Simulation summary

formula; symmetry; functional; average band velocity magnitude at E_F [10⁵ m/s]
cadmium telluride (CdTe); P63/mmc, No. 194; AM05; 4.587